First-principles data

According to GFN1-xTB (tight binding), WZ InP ((11-20) biaxial strain, ε = -0.8%) has a strain energy of 1.265 meV atom⁻¹ and an average of the two in-plane principal stresses (tension taken as positive) of -0.930 GPa. According to PBEsol, Rb<sub>5</sub>AuI<sub>4</sub> [No. 139] (ε<sub>biax</sub> = +1.5% in the (001) plane, all other strains zero) has a strain energy of 1.867 meV atom⁻¹ and an average of the two in-plane principal stresses (tension taken as positive) of 0.403 GPa. At the r2SCAN level, ordered MgTe<sub>0.25</sub>Se<sub>0.75</sub> [No. 221] ((111) biaxial strain, ε = -1%) shows a strain energy of 1.868 meV atom⁻¹ and an average of the two in-plane principal stresses (tension taken as positive) of -1.381 GPa. According to PBEsol, CrNb<sub>2</sub>CN<sub>2</sub> [No. 71] ((010) biaxial strain, ε = +1.5%) (remark: doubtful) has a strain energy of 8.167 meV atom⁻¹. According to PBEsol, SnPb3STeSe2 [Pmm2] (+2% uniaxial deformation along [100], cell otherwise fixed) has a strain energy of 3.076 meV atom⁻¹ and a σ<sub>uniaxial</sub> (tensile > 0) of 1.680 GPa. According to BEEF-vdW, CuAu-ordered CuInS2 [P-4m2] (+2% biaxial strain in the (100) plane) has a strain energy of 5.726 meV atom⁻¹ and an average of the two in-plane principal stresses (tension taken as positive) of 2.116 GPa. At the r2SCAN level, CdZnSSe [P3m1] (-2.4% biaxial strain in the (0001) plane, other dimensions held) shows a strain energy of 12.64 meV atom⁻¹ and an average of the two in-plane principal stresses (tension taken as positive) of -3.690 GPa. At the SevenNet-0 (machine-learned potential) level, GeSi<sub>3</sub>C<sub>3</sub>Sn [No. 8] ((010) biaxial strain, ε = -0.5%) shows a strain energy of 0.517 meV atom⁻¹ and an average of the two in-plane principal stresses (tension taken as positive) of -1.185 GPa. According to r²SCAN+rVV10, InBN<sub>2</sub> [No. 115] ((110) biaxial strain, ε = +1.5%) has a strain energy of 4.918 meV atom⁻¹ and an average of the two in-plane principal stresses (tension taken as positive) of 5.293 GPa. According to r2SCAN, CaMgSe2 [P4/mmm] (-0.5% biaxial strain in the (100) plane) has a strain energy of 0.483 meV atom⁻¹ and an average of the two in-plane principal stresses (tension taken as positive) of -0.616 GPa. According to r2SCAN, KBa<sub>2</sub>BiO<sub>5</sub> [No. 71] ((010) biaxial strain, ε = -2%) has a strain energy of 8.300 meV atom⁻¹ and an average of the two in-plane principal stresses (tension taken as positive) of -3.599 GPa. According to r²SCAN+rVV10, MnAu2Ga [Fm-3m] (+2.4% uniaxial strain along [110]) (remark: doubtful: the k-mesh, or the interpolation on it, may be too coarse) has a strain energy of 0.825 meV atom⁻¹ and a σ<sub>uniaxial</sub> (tensile > 0) of 0.132 GPa. According to WC, ScAl2N3 [I-4m2] (+1% uniaxial strain along [001]) has a strain energy of 0.499 meV atom⁻¹ and a σ<sub>uniaxial</sub> (tensile > 0) of 1.379 GPa. At the PET-OMAD-S (machine-learned potential) level, GaAl3AsSb3 [P3m1] (+2.4% uniaxial strain along [0001]) shows a strain energy of 4.992 meV atom⁻¹ and a σ<sub>uniaxial</sub> (tensile > 0) of 2.405 GPa. At the PET-OMAD-S (machine-learned potential) level, ordered Pt<sub>3</sub>Si<sub>0.5</sub>Ge<sub>1.5</sub> [No. 12] (uniaxial ε_[100] = +1.6%, ε<sub>⊥</sub> = 0) shows a strain energy of 3.137 meV atom⁻¹ and a σ<sub>uniaxial</sub> (tensile > 0) of 3.993 GPa. At the MACE-MPA-0 (machine-learned potential) level, Mg<sub>7</sub>S<sub>2</sub>Se<sub>3</sub>Te<sub>2</sub> [No. 160] ((0001) biaxial strain, ε = +1%) shows a strain energy of 1.439 meV atom⁻¹ and an average of the two in-plane principal stresses (tension taken as positive) of 0.818 GPa. At the GFN1-xTB (tight binding) level, B3 BeSe (+2.25% shear deformation between [001] and [110]) shows a strain energy of 2.357 meV atom⁻¹ and a shearing stress of 1.974 GPa. At the SevenNet-0 (machine-learned potential) level, In<sub>2</sub>Al<sub>3</sub>As<sub>2</sub>Sb<sub>3</sub> [No. 160] (ε<sub>biax</sub> = -4.5% in the (0001) plane, all other strains zero) shows a strain energy of 45.87 meV atom⁻¹ and an average of the two in-plane principal stresses (tension taken as positive) of -6.017 GPa. According to MACE-MPA-0 (machine-learned potential), Ca<sub>2</sub>MgN<sub>2</sub> [No. 12] ((001) biaxial strain, ε = -0.5%) has a strain energy of 0.359 meV atom⁻¹ and an average of the two in-plane principal stresses (tension taken as positive) of -0.666 GPa. At the CHGNet 0.3.0 (machine-learned potential) level, LaYRu2Co2B4 [C222] (-0.75% uniaxial strain along [100]) shows a strain energy of 0.336 meV atom⁻¹ and a σ<sub>uniaxial</sub> (tensile > 0) of -1.009 GPa. According to MACE-MPA-0 (machine-learned potential), MgYIr<sub>2</sub>Ga<sub>2</sub> [No. 164] ((0001) biaxial strain, ε = -2%) has a strain energy of 10.28 meV atom⁻¹ and an average of the two in-plane principal stresses (tension taken as positive) of -4.570 GPa. At the PBEsol level, In4AlPAs4 [Imm2] (+3% uniaxial strain along [100]) shows a strain energy of 5.711 meV atom⁻¹ and a σ<sub>uniaxial</sub> (tensile > 0) of 2.280 GPa. At the LDA level, K3GeSe3 [C2/m] (-3.6% biaxial strain in the (010) plane, other dimensions held) shows a strain energy of 16.06 meV atom⁻¹ and an average of the two in-plane principal stresses (tension taken as positive) of -2.725 GPa. According to PBEsol, BaAl<sub>2</sub>O<sub>4</sub> [No. 40] (ε<sub>biax</sub> = +2% in the (001) plane, all other strains zero) has a strain energy of 7.986 meV atom⁻¹ and an average of the two in-plane principal stresses (tension taken as positive) of 4.140 GPa.